LDA run on Ba2GaS6Sb (Fm-3m) finished: ρ = 4.722 g/cc, mean nearest-neighbor separation = 2.607 Å, lattice parameter a = 9.748 Å, average distance from the Ga site to its 6 nearest neighbors = 2.384 Å
PBE+D3(BJ) run on AlAs6B5 (P-6m2) finished: ρ = 3.846 g/cc, mean nearest-neighbor separation = 2.034 Å, lattice parameter a = 3.523 Å, unit-cell parameter c = 21.30 Å, average distance from the As site to its 3 nearest neighbors = 2.034 Å
GGA-PBEsol run on O4ScTa (P-4m2) finished: ρ = 7.697 g/cc, mean nearest-neighbor separation = 2.015 Å, lattice parameter a = 3.486 Å, unit-cell parameter c = 5.148 Å, average distance from the Sc site to its 4 nearest neighbors = 2.052 Å
GGA-PBE run on ordered Ge0.75Sn0.25 (R3m) finished: ρ = 5.184 g/cc, mean nearest-neighbor separation = 2.548 Å, lattice parameter a = 4.237 Å, unit-cell parameter c = 20.80 Å, average distance from the Sn site to its 4 nearest neighbors = 2.646 Å
GGA-PBEsol run on As4BaLaPd4 (C2/m) finished: ρ = 8.430 g/cc, mean nearest-neighbor separation = 2.669 Å, lattice parameter a = 11.21 Å, b-axis length = 4.367 Å, unit-cell parameter c = 8.761 Å, lattice angle β of the conventional cell = 113.1 °
GGA-PBEsol run on Cd5HgTe6 (P-3m1) finished: ρ = 7.809 g/cc, mean nearest-neighbor separation = 2.998 Å, lattice parameter a = 4.237 Å, unit-cell parameter c = 20.91 Å, average distance from the Te site to its 6 nearest neighbors = 3.003 Å
r²SCAN run on Cu4InSn (F-43m), at 8 gigapascals finished: ρ = 9.539 g/cc, mean nearest-neighbor separation = 2.606 Å, mean distance between the Cu site and its first-shell neighbors = 2.609 Å
GGA-PBEsol run on CoNbPb (F-43m), +1.5% biaxial strain parallel to (110) finished: ρ = 11.00 g/cc, mean nearest-neighbor separation = 2.576 Å, minimum first-shell coordination distance d_min of Nb = 2.566 Å, longest Nb–X distance (X = first-shell neighbor) = 2.638 Å, ε⊥ (normal to the (110) plane) = -1.439 %